Calculated properties

Ti5Pt4Au (space group P4/mmm) was studied in r2SCAN, where its energy of formation equals -0.9 eV per atom.
Within r²SCAN+rVV10, RuSb₂Te (space group Immm, no. 71) is found to have an energy of formation of -0.3 eV per atom.
Ca4CeN4 (space group C2/m) was studied in r2SCAN, where its energy of formation equals -1.2 eV per atom.
Bi₄Pt (space group C2/c, no. 15) was studied in r²SCAN+rVV10, where its energy of formation equals -0.1 eV per atom.
Ga₄Sc₂La₃ (space group C2/m, no. 12) was studied in r2SCAN, where its energy of formation equals -0.6 eV per atom.
Within r2SCAN, GaPt₃Ca₂Si₄ (space group P4̄m2, no. 115) is found to have an energy of formation of -0.9 eV per atom.
Ba12SrCa6 (space group R-3) was studied in r2SCAN, where its energy of formation equals 0.0 eV per atom.
RhGaCuS₄ (space group P4₁22, no. 91) was studied in r2SCAN, where its energy of formation equals -0.6 eV per atom.
C13H9ClO4 (space group P21) was studied in r²SCAN+rVV10, where its energy of formation equals -0.2 eV per atom.
Al₂HgLi₈ (space group R3̄m, no. 166) was studied in r2SCAN, where its energy of formation equals -0.2 eV per atom.
Sn₂ZnPt₉ (space group P4/mmm, no. 123) was studied in r2SCAN, where its energy of formation equals -0.4 eV per atom.
PtNiCo (space group I4mm, no. 107) was studied in r2SCAN, where its energy of formation equals -0.1 eV per atom.
Ti2SnS (space group R3m) was studied in r2SCAN, where its energy of formation equals -0.9 eV per atom.
Zn₆Au₅Pt (space group Immm, no. 71) was studied in r2SCAN, where its energy of formation equals -0.3 eV per atom.
RuAu₂F₈ (space group P1̄, no. 2) was studied in r²SCAN+rVV10, where its energy of formation equals -1.4 eV per atom.
Within r2SCAN, GaAg₃Ba (space group Fmm2, no. 42) is found to have an energy of formation of -0.2 eV per atom.